{"formula": "gaseous BH(PH3)⁺", "case": "cation of: hydrido(phosphine)boron", "xc": "ωB97M-V//ωB97X-D3(BJ)", "ground-state multiplicity": 2}
{"formula": "the gas-phase reaction SiH3OCH(CH3)2 → SiH2OCH(CH3)2 + H", "xc": "CCSD(T)//PBE0-D3(BJ)", "remark": "not checked against measurements", "enthalpy of reaction at 298 K [kJ mol⁻¹]": 386.4}
{"formula": "MoO2(NH3)Br* → MoO2(NH3)* + Br* on the Mo/N-terminated β-Mo2N(001) surface", "xc": "harmonic transition-state theory on optB88-vdW//rev-vdW-DF2", "remark": "the same calculation in rev-vdW-DF2 missed its lab check on barriers; the barrier may be too low, as DFT didn't follow the whole path", "base-10 logarithm of the forward reaction rate constant in s⁻¹ at 200 °C": 9.3, "base-10 logarithm of the forward reaction rate constant in s⁻¹ at 300 °C": 9.8, "base-10 logarithm of the forward reaction rate constant in s⁻¹ at 400 °C": 10.2, "common logarithm of the rate constant of the back reaction in s⁻¹ per site, at 300 °C and unit coverages": 4.6}
{"formula": "Ge–Si bond oxidation in Ge(SiH3)F2-SiH3 (SiGe model cluster) by aqueous HO2⁻", "case": "3 further explicit waters, etchant at 1 mol/L, multistep oxidation", "xc": "PBE0-D3(BJ)/SMD//B3LYP-D4", "remark": "this method missed its lab check", "complexation free energy at 25 °C (reactant complex minus separated reactants) [kJ mol⁻¹]": 17.4, "Gibbs free energy of the first intermediate (adduct) relative to the separated reactants at 25 °C [kJ mol⁻¹]": -25.2, "Gibbs energy of the second transition state relative to the separated reactants (Si-O forms, Ge-Si breaks and Ge-O breaks, 25 °C) [kJ/mol]": 21.0, "ΔG(INT2) vs. separated reactants (bond broken, site left vacant, 25 °C) [kJ mol⁻¹]": -33.8, "Gibbs energy of the third transition state relative to the separated reactants (Ge-O forms and O-O breaks, 25 °C) [kJ/mol]": -2.1, "ΔG(separated reactants → product complex) at 25 °C [kJ mol⁻¹]": -478.3}
{"formula": "amorphous InGaZnO4 (cooled at 3 K/ps)", "case": "O atom (bonded to 3 In at 2.10 to 2.14 Å), defect-free, quenched sample 4", "xc": "DFT (r2SCAN)", "remark": "such values missed their lab check; a learned potential made the glass", "¹⁷O quadrupole coupling constant (C_Q) [MHz]": 4.22, "electric field gradient asymmetry parameter": 0.50}
{"formula": "amorphous HfO2 film surface with an areal OH density of 6.7/nm²", "case": "reaction [C4H9S]* + MoO2Cl2 → Cl* + [C4H9S]MoO2Cl at a full inhibitor layer of butanethiol (bound by BuSH + OH* → C4H9S* + H2O; 3.3 per nm²), 1.19 nm² cell, gas at 10 Pa", "xc": "transition-state theory on HSE06-D3(BJ)//r2SCAN+rVV10", "remark": "not checked against measurements; from a constrained structure, not a true saddle; in the adsorbed product the ligand only bridges to the surface; one patch of a glass that a learned potential made; the constraint may raise the top; the products lie above the transition state; with estimated vibrations", "log10(k_rev/s⁻¹) at 400 °C": 12.2}
{"formula": "gas-phase fragmentation of the AlI3⁻ anion to I⁻ and neutral AlI2", "xc": "ωB97M-V//ωB97X-D3(BJ)", "remark": "not checked against measurements", "0 K dissociation energy [eV]": 2.08}
{"formula": "reaction Al(acac)(CH3)* → Al(acac)* + CH3* on Al-terminated RuAl(100)", "case": "acac: acetylacetonate", "xc": "RPBE//rev-vdW-DF2", "remark": "this method puts whole depositions too far uphill", "reaction energy for separately adsorbed reactants and products [eV]": 0.78}
{"formula": "gas-phase dissociation CH2=CMeCOOMe → CH3OC(O)CCH2 + CH3", "case": "parent molecule: methyl methacrylate", "xc": "B2GP-PLYP-D3(BJ)//ωB97X-D3(BJ)", "remark": "not checked against measurements", "bond strength (BDE, 0 K) [eV]": 4.31}
{"formula": "AlN(0001), with NH2 on three in four of the top Al atoms and NH3 on the rest", "case": "reaction Ru(PhEt)(Et-chd) → Ru(PhEt)* + Et-chd (Ru(PhEt)(Et-chd) = (1-ethyl-1,4-cyclohexadiene)(ethylbenzene)ruthenium), 1.00 nm² cell", "xc": "r2SCAN+rVV10", "remark": "this method missed its lab check on barriers; a lower path may exist; from a constrained structure, not a true saddle; the polar slab has an unscreened field", "apparent barrier (transition state vs. separated reactants) [eV]": 1.17}
{"formula": "amorphous 2:3:1 indium-gallium-zinc oxide", "case": "In atom (bonded to 6 O at 2.12 to 2.22 Å), defect-free, quenched sample 2", "xc": "HSE06 on r2SCAN geometries", "remark": "such values missed their lab check, which had only other elements; a learned potential made the glass", "¹¹⁵In nuclear quadrupole coupling constant (C_Q) [MHz]": 128}
{"formula": "one F atom filling a single Ti vacancy 5.1 Å beneath the Si/Ti-terminated (0001) facet of Ti5Si3", "case": "F relaxes off the site", "xc": "RPBE on rescaled rev-vdW-DF2 geometries", "remark": "the same calculation in rev-vdW-DF2 missed its lab check on pure metals", "F_Ti defect formation energy with chemical potentials fixed by gas-phase HF minus ½ H2 for F and the elemental solid for Ti [eV]": 1.96}
{"formula": "Mo (bcc) grain boundary (Σ3, twist, (110) plane) with N solute", "case": "one solute atom per 0.84 nm²", "xc": "DFT (PBEsol)", "remark": "only its sign in r2SCAN was checked against measurements", "Rice-Wang ΔW_sep per solute, most favorable free-surface site on either side of the fracture (< 0 embrittling) [eV]": -0.98}
{"formula": "amorphous Si3N4 with 4.3 F and 4.3 NH per nm²", "case": "etch step (*N)2SiF2 + FNO(g) → (*N)SiF3 + *N(NO) (FNO breaking the Si-N back bond; once the site has reacted with 1 HF), at the Si that starts bonded to F at 1.58, F at 1.58, N at 1.72 and N at 1.74 Å, whose 1.72 Å bond breaks, 1.16 nm² cell", "xc": "r2SCAN+rVV10", "remark": "one patch of a glass that a learned potential made; one site of one small amorphous model; the surface is metastable, as it has a lower form", "ZPE correction to the activation energy from the adsorbed state [eV]": 0.01, "zero-point energy difference, transition state minus isolated reactants [eV]": 0.03, "ZPE correction to E_ads (before reaction) [eV]": 0.02}
{"formula": "isolated neutral Ni–La diatomic system", "case": "lowest electronic state found, classical scattering by the repulsive part of the potential, by centre-of-mass energy", "xc": "scalar-relativistic ωB97M-V", "remark": "not checked against measurements", "momentum-transfer cross section at 100 eV [Å²]": 4.07, "momentum-transfer cross section at 300 eV [Å²]": 2.69, "momentum-transfer cross section at 1000 eV [Å²]": 1.55, "momentum-transfer cross section at 3000 eV [Å²]": 0.830}
{"formula": "In-Zn-O in the amorphous phase (In:Zn at. ratio 1:3)", "case": "In atom (bonded to 5 O at 2.10 to 2.26 Å), defect-free, quenched sample 1", "xc": "r2SCAN with semicore states", "remark": "such values missed their lab check, which had only other elements; a learned potential made the glass", "¹¹⁵In nuclear quadrupole coupling constant (C_Q) [MHz]": 267}
{"formula": "hydrogenated amorphous carbon (a-C:H) with 36% H (modelled as C96H54)", "case": "one CO2 molecule, at one cell's bottleneck, in a ring of 21 C atoms, centred 1.52 Å from the nearest atom of the undisturbed glass, closest contact O to H 1.83 Å, at the transition state", "xc": "r2SCAN+rVV10", "remark": "the glass is a bond-switching model; for the intact gas, which may also react with the glass", "highest harmonic normal-mode frequency of the gas species with the glass network fixed [1/cm]": 2440, "guest harm. vib. freq. (2nd highest, glass fixed) [1/cm]": 1360, "3rd highest harmonic eigenfrequency of the guest with the glass immobilised [1/cm]": 550, "4th highest harmonic normal-mode frequency of the gas species with the glass network fixed [1/cm]": 510, "5th highest harmonic normal-mode frequency of the gas species with the glass network fixed [1/cm]": 380, "6th highest harmonic normal-mode frequency of the gas species with the glass network fixed [1/cm]": 230}
{"formula": "gaseous SbH2Br", "case": "name: bromodihydridoantimony", "xc": "binary-encounter-Bethe (BEB) theory on Hartree-Fock orbitals with an ωB97M-V threshold", "remark": "not checked against measurements", "electron collisional ionisation rate coefficient in a Maxwellian plasma with kT_e = 2 eV [m³/s]": 3.7e-16, "electron collisional ionisation rate coefficient in a Maxwellian plasma with kT_e = 3 eV [m³/s]": 2.9e-15, "electron collisional ionisation rate coefficient in a Maxwellian plasma with kT_e = 5 eV [m³/s]": 1.8e-14, "electron collisional ionisation rate coefficient in a Maxwellian plasma with kT_e = 10 eV [m³/s]": 8.1e-14}
{"formula": "gas-phase reaction [BCl2(OH)]2 → 2 BCl2(OH)", "xc": "CCSD(T)//PBE0-D3(BJ)", "remark": "not checked against measurements; the dimer is a loose pair", "dissociation enthalpy at 298 K [kJ mol⁻¹]": 22.4}
{"formula": "layered hexagonal (held flat) Al0.75Sc0.25N with B on 8.33% of the cation sites", "case": "clamped to the wurtzite phase's (0001) plane at +1% biaxial strain, one quasi-random Al32Sc12B4N48 cell", "xc": "r2SCAN+rVV10", "effective coordination of Al atoms": 3.7, "d_mean(Al), bond length [Å]": 1.889, "effective coordination of B atoms": 2.9, "d_mean(B), bond length [Å]": 1.523, "effective coordination of Sc atoms": 4.4, "d_mean(Sc), bond length [Å]": 2.077}
{"formula": "amorphous SiO2 film surface with an areal OH density of 4.1/nm²", "case": "reaction [C4H9O3P]H* + MoOCl4 → [C4H9O3P]MoOCl3* + HCl at a full inhibitor layer of butylphosphonic acid (bound by BuPO3H2 + OH* → PC4H10O3* + H2O; 3.4 per nm²), less one molecule per cell,, 1.45 nm² cell, gas at 10 Pa", "xc": "transition-state theory on r2SCAN+rVV10", "remark": "not checked against measurements; a chelated product may be lower; from a constrained structure, not a true saddle; one patch of a glass that a learned potential made; the products lie above the transition state; the slab has a lower form; with estimated vibrations", "log10 of the net turnover frequency in s⁻¹ at 250 °C, neglecting competing reactions": -4.2, "log10 of the net turnover frequency in s⁻¹ at 400 °C, neglecting competing reactions": -2.6, "log10 of the net turnover frequency in s⁻¹ at 550 °C, neglecting competing reactions": -1.6}
{"formula": "Ru (ruthenium metal)", "sg": "P63/mmc, hexagonal", "case": "hop of a single Al impurity into an adjacent Ru vacancy, 2.7 Å jump with fractional vector 1, 1, 0", "xc": "RPBE", "remark": "not checked against measurements", "saddle-point energy relative to the initial state [eV]": 0.77}
{"formula": "the aqueous equilibrium [Si(C2H3O2)(OH)4]⁻ ⇌ [SiO2(C2H3O2)(OH)]²⁻ + H2O + H⁺", "case": "ligand, in any protonation state: acetate", "xc": "PBE0-D3(BJ)/SMD//B3LYP-D4 with no outer waters and a literature proton hydration energy", "remark": "the same calculation in ωB97M-V/SMD missed its lab check; the method's mean absolute error on like measurements is 4.1 log units", "ionisation constant pKa at 25 °C": 25.8}
{"formula": "amorphous Ta2O5 film surface with an areal OH density of 4.7/nm²", "case": "MoCl5 adsorbed on a full inhibitor layer of acetylacetone (enol) (bound by Hacac + OH* → C5H7O2* + H2O; 3.1 per nm²), less one molecule per cell,, 1.27 nm² cell", "xc": "transition-state theory on rev-vdW-DF2//r2SCAN+rVV10", "remark": "not checked against measurements; one patch of a glass that a learned potential made; the slab has a lower form; with estimated vibrations", "Arrhenius activation energy of molecular desorption at 400 °C [eV]": 1.21, "log10(k_des/s⁻¹) for molecular desorption at 250 °C": 5.6, "log10(k_des/s⁻¹) for molecular desorption at 400 °C": 8.2, "log10(k_des/s⁻¹) for molecular desorption at 550 °C": 9.8}
{"formula": "gas-phase reaction P(OtBu)3 + H2O → P(OH)(OtBu)2 + tBuOH", "xc": "ωB97M(2)//PBE0-D3(BJ)", "remark": "not checked against measurements; the barrier from the reactants' complex may be much higher", "one-step enthalpic barrier at 298 K, measured from the isolated reactants [kJ mol⁻¹]": 174.5}
{"formula": "Al/Ir-terminated IrAl(110) surface with adsorbed Al(CH3CH(CH2)CH3)3F", "xc": "r2SCAN+rVV10//rev-vdW-DF2", "remark": "the same calculation in rev-vdW-DF2 missed its lab check; a bond is so stretched that an adsorbate may be little more than its pieces", "formation energy (reference phases: Al(s), CH4(g), HF(g), H2(g)) [eV]": 5.27}
{"formula": "beta-gallia", "case": "Si–O complex (Si_Ga–O_i), charge 0, spin 1/2, on the Ga site with 4 O at a mean 1.84 Å, about C1 symmetry, nucleus: Ga with 6 O at 1.93 to 2.10 Å, 2.49 Å from the atom with the most spin", "xc": "DD-PBE0 on HSE06 geometries", "remark": "this charge is never the stable one", "⁶⁹Ga nuclear quadrupole coupling eQV_zz/h [MHz]": 21.1, "local spin population from Voronoi analysis [electrons]": -0.007}
{"formula": "amorphous TiO2 with 4.1 OH per nm²", "case": "HfCl4 adsorbed on a full inhibitor layer of (dimethylamino)trimethylsilane (bound by SiMe3(NMe2) + H* → SiC3H9* + C2H7N; 3.4 per nm²), 1.46 nm² cell, gas at 10 Pa", "xc": "transition-state theory on rev-vdW-DF2//r2SCAN+rVV10", "remark": "not checked against measurements; it binds more strongly between the inhibitors; one patch of a glass that a learned potential made; rates may be too high at low temperature; with estimated vibrations", "log₁₀ of the equilibrium fractional surface coverage of the undissociated molecule at 250 °C, reactions excluded": -9.5}
{"formula": "cleavage of the Si–C bond in SiF3-CH2SiH3 (model cluster for SiC or SiCO) by aqueous F⁻", "case": "3 further explicit waters, etchant at 1 mol/L, associative path", "xc": "ωB97M-V/SMD//B3LYP-D4", "remark": "this method missed its lab check", "activation free energy at 25 °C (largest rise from the reactants or any earlier minimum) [kJ mol⁻¹]": 122.8, "log10(k_Eyring/s⁻¹) per bond at 25 °C with 1 mol/L etchant": -8.7, "decimal logarithm of the second-order Eyring rate coefficient per bond in dm³ mol⁻¹ s⁻¹ at 25 °C and infinite dilution": -6.6}
{"formula": "an isolated pair of neutral Pd and Pb atoms", "case": "lowest electronic state found, classical scattering by the repulsive part of the potential, Pb striking Pd at rest, by laboratory energy", "xc": "scalar-relativistic r2SCAN", "remark": "not checked against measurements", "stopping cross section due to elastic nuclear collisions at 295 eV [eV Å²]": 758, "stopping cross section due to elastic nuclear collisions at 884 eV [eV Å²]": 1500, "stopping cross section due to elastic nuclear collisions at 2947 eV [eV Å²]": 2880, "stopping cross section due to elastic nuclear collisions at 8841 eV [eV Å²]": 4850}
{"formula": "gas-phase insertion of Rh(acac) into NH3 to form RhH(acac)(NH2)", "case": "acac: acetylacetonate", "xc": "ωB97M-V//ωB97X-D3(BJ)", "remark": "this method missed its lab check on activation energies; a ground state's spin is unsure", "298 K activation enthalpy for the triplet channel measured from the separated-reactant asymptote [kJ mol⁻¹]": 24.8}
{"formula": "interstitial hydrogen in amorphous indium tungsten oxide (In:W = 5:1)", "case": "charge +1, as a hydroxyl whose O is bonded to In at 2.16 Å, In at 2.17 Å, W at 2.25 Å, with the next O 1.72 Å from H", "xc": "DFT (r2SCAN)", "remark": "a learned potential made the glass; this method's wavenumbers just missed their lab check", "O-H stretching vibration wavenumber without anharmonic correction [1/cm]": 3216, "O–H bond length [Å]": 0.989, "Q_B(H) [e]": 0.63}